DFT results

[PBEsol] AgAl₃ (001) (space group P4/nmm, tetragonal), 15.8 Å thin film: theoretical electronic band gap = 0.00 eV